Computed values

Calculations on AuCaGaMg (Cmc2<sub>1</sub>) with r2SCAN yield an interband ε<sub>2</sub> at 0.5 eV of 38, an interband ε<sub>2</sub> at 0.75 eV of 41, an interband ε<sub>2</sub> at 1 eV of 36, an interband ε<sub>2</sub> at 1.25 eV of 28, an interband ε<sub>2</sub> at 1.5 eV of 17 and an interband ε<sub>2</sub> at 2 eV of 16.
With r2SCAN+U, we obtain for CoGaO3 (R-3) a bulk modulus of 250 GPa.
With r2SCAN, we obtain for Al<sub>2</sub>CaEu<sub>2</sub>Ge<sub>4</sub> (C2/m) a per-atom electron population of the occupied Ge(4s) states of 1.3, a centre of gravity of the occupied Ge 4s states with respect to the Fermi energy of -8.69 eV, a per-atom electron population of the occupied Ge(4p) states of 3.1 and a centre of gravity of the occupied Ge 4p states with respect to the Fermi energy of -2.74 eV.
Calculations on AlCrF<sub>6</sub>Rb (Imma) with r2SCAN+U yield a m<sub>e</sub>*[100] of 3.1 mₑ, an electron effective mass along b of 6.6 mₑ and an electron effective mass along the c axis of 10 mₑ.
With r2SCAN, we obtain for Ba3SrAm2Ir2O12 (P-4) a magnetisation μ<sub>0M</sub> of 0.32 T and a spin polarisation P(E<sub>F</sub>) of 100 %.
With r2SCAN, we obtain for NiRh<sub>2</sub>Sn<sub>4</sub> (R-3m) a DOS at E<sub>F</sub> of 0.42 per eV per atom.
With r2SCAN+rVV10, we obtain for Ac<sub>2</sub>Na<sub>3</sub>NdSe<sub>6</sub> (C2/m) an electron effective mass along b of 0.45 mₑ, an electron effective mass along a direction 6° from the reciprocal axis c* of 0.54 mₑ and an effective electron mass at 6° to the a direction of 0.66 mₑ.
Calculations on Br<sub>8</sub>Cs<sub>6</sub>Pb (R-3) with r2SCAN+rVV10 yield a valence-band separation E<sub>v1</sub> − E<sub>v2</sub> of 0.26 eV.
Calculations on YPd4Au7 (P-1) with r2SCAN yield an unscreened plasma frequency of 4.59 eV, a Fermi velocity v<sub>F</sub> (rms) of 6.54 ×10⁵ m/s, a resistivity–mean free path product (ρλ) of 16.4 ×10⁻¹⁶ Ω m², an ω<sub>p</sub>,min of 4.35 eV, a plasma frequency along the direction where it is highest of 4.99 eV and a product of resistivity and electron mean free path along the most favourable axis of 14.1 ×10⁻¹⁶ Ω m².
With r2SCAN, we obtain for the Mössbauer hyperfine parameters of 119Sn in Au<sub>3</sub>Sn<sub>4</sub>Sr<sub>2</sub>Zn (P-4m2) an average isomer shift relative to CaSnO<sub>3</sub> or SnO<sub>2</sub> of 2.01 mm/s.
With r2SCAN, we obtain for Au<sub>4</sub>Ga<sub>2</sub>Sr<sub>3</sub> (C2/m) a N(E<sub>F</sub>) with SOC of 0.53 per eV per atom.
With r2SCAN, we obtain for YRh4CuGa2 (P4/mmm) an atomic volume of 14.7 Å³ per atom.
Calculations on Fr<sub>5</sub>H<sub>8</sub>Rb<sub>3</sub> (R-3m) with r2SCAN+rVV10 yield a calculated VBM–CBM gap of 2.23 eV.
Calculations on AsBaSe<sub>2</sub> (C2) with r2SCAN+rVV10 yield an EFG tensor eigenvalue V<sub>zz</sub> for Ba of 6.20 ×10²¹ V/m², an asymmetry parameter of the electric field gradient at Ba of 0.90, an absolute value of the nuclear quadrupole coupling constant of barium of 35.4 MHz, a highest-frequency Ba NQR line of 19.9 MHz, an EFG tensor eigenvalue V<sub>zz</sub> for As of -18.5 ×10²¹ V/m² and an asymmetry parameter of the electric field gradient at As of 0.45.
Calculations on CH<sub>4</sub>BaN<sub>6</sub>O<sub>4</sub> (P-1) with r2SCAN+rVV10 yield an electron effective mass m* of 11.00 mₑ.
Calculations on Ba2HfTcO6 (Fm-3m) with HSE06 yield a calculated VBM–CBM gap of 2.29 eV.